r2SCAN+U gives InNpO4 (Cmmm) a formation energy of -2.65 eV per atom.
hybrid DFT (HSE06) gives K3YNp2S6 (C2/m) a calculated least direct gap of 1.78 eV.
r2SCAN+U gives ZnAl2VO6 (C2/c) a calculated least direct gap of 1.34 eV.
r2SCAN+rVV10 gives MgHgNpI6 (P312) a calculated band gap of 0.53 eV.
DFT (r2SCAN) gives Sc3Bi (I4/mmm) (remark: metallic, and in good metals electrons carry most of the heat) a bulk over shear modulus of 1.65, a longitudinal sound speed of 4.41 km/s, a transverse sound speed of 2.56 km/s, a mean sound speed of 2.84 km/s, a Debye temperature of 293 K and a minimum lattice thermal conductivity of 0.64 W/(m K).
DFT (r2SCAN) gives MgSnF4 (Cmc21) an elastic constant (C44) of 24.5 GPa, an elastic constant (C55) of 25.0 GPa and an elastic constant (C66) of 26.1 GPa.
DFT (r2SCAN) predicts that NaPrO2 (I41/amd) has an electron density of states mass of 0.42 m_e, an effective density of conduction states at 300 K of 6.8e+18 per cm³, a distance to the next conduction band of 0.41 eV, a hole mass of 1.0 m_e, a hole density of states mass of 9.9 m_e and an effective density of valence states at 300 K of 7.9e+20 per cm³.
DFT (r2SCAN) predicts that Pt2RhGe (Fmmm) has a mean Bader charge (Pt) of -0.39 e, a mean Bader charge (Rh) of -0.03 e and a mean Bader charge (Ge) of 0.81 e.
r2SCAN+rVV10 predicts that C4H6CuO6 (P21/c) has an electron effective mass of 18.00 electron masses.
DFT (r2SCAN) predicts that Hf3TaFe4 (P4/mmm) has an elastic constant (C11) of 327 GPa, an elastic constant (C12) of 90.7 GPa, an elastic constant (C13) of 98.0 GPa, an elastic constant (C33) of 308 GPa, an elastic constant (C44) of 63.8 GPa and an elastic constant (C66) of 65.8 GPa.
DFT (r2SCAN) gives Li6TlNbO6 (R-3m) a nearest neighbours (Li–O) of 1.96 Å, a nearest neighbours (Nb–O) of 2.02 Å and a nearest neighbours (Li–Tl) of 2.96 Å.
DFT (r2SCAN) predicts that CsNa(NH2)2 (P3221) has a field gradient Vzz (Cs) of 7.63 ×10²¹ V/m², a field gradient's asymmetry (Cs) of 0.57, a quadrupole coupling size (Cs) of 0.633 MHz, a highest NQR line (Cs) of 0.131 MHz, a field gradient Vzz (Na) of 1.49 ×10²¹ V/m² and a field gradient's asymmetry (Na) of 0.32.
DFT (r2SCAN) predicts that Cs2HgPdF6 (I4/mmm) has a mean Bader charge (Cs) of 0.93 e, a mean Bader charge (Hg) of 1.28 e, a mean Bader charge (Pd) of 1.13 e and a mean Bader charge (F) of -0.71 e.
DFT (r2SCAN) gives Y4Co3Zn (Pmm2) a states at the Fermi level of 0.56 per eV per atom.
r2SCAN+U+rVV10 shifted to the HSE06 gap predicts that NaFeCl5 (C2/c) has a refractive index at 589 nm (nearly perpendicular to the bc plane) of 1.49, a refractive index at 589 nm (along b) of 2.01 and a refractive index at 589 nm (at 3° from c) of 2.18.
DFT (r2SCAN) predicts that Sc4Hf2Zr (Immm) has an elastic constant (C44) of 40.0 GPa, an elastic constant (C55) of 31.7 GPa and an elastic constant (C66) of 44.4 GPa.
r2SCAN shifted to the HSE06 gap with spin–orbit coupling gives Rb3Bi2ScSe6 (C2/m) a refractive index at long wavelengths of 2.89, an electronic permittivity of 8.36, a refractive index at 589 nm of 4.28, a birefringence at long wavelengths of 0.419, a birefringence at 589 nm of 1.553 and an onset of direct absorption at 1 per μm of 1.96 eV.
DFT (r2SCAN) predicts that AgScSi2O6 (C2/c) has an electron effective mass of 0.51 electron masses.
r2SCAN+rVV10 gives BiAuS2 (P2/c) an energy above hull of 59 meV/atom, a cohesive energy of 3.38 eV/atom, a density of 7.34 g/cm³ and a formation energy with spin-orbit coupling of -0.161 eV/atom.
r2SCAN+rVV10 shifted to the HSE06 gap predicts that PdC10N2H10Cl6 (P-1) has a refractive index at long wavelengths of 1.81, an electronic permittivity of 3.27, a refractive index at 589 nm of 1.86, a birefringence at long wavelengths of 0.351, a birefringence at 589 nm of 0.383 and a Abbe number of 22.
r2SCAN+rVV10 gives PtTeCl2 (P-1) an electron mass (at 24° from [11−1]) of 0.30 m_e, an electron mass (at 27° from [1−10]) of 0.94 m_e and an electron mass (at 11° from c) of 2.1 m_e.
DFT (r2SCAN) predicts that Gd2H4Se (R-3m) has a distance to the next valence band of its spin of 1.23 eV.
DFT (r2SCAN) predicts that ScHf4NbSi4 (P4/m) has an electrons per atom (filled shells, Si 3p) of 3.0 and a band centre from the Fermi level (filled shells, Si 3p) of -3.35 eV.
DFT (r2SCAN) predicts that Y3Ir8In (R3m) has a mean interband ε2 from 800 to 2500 nm of 56.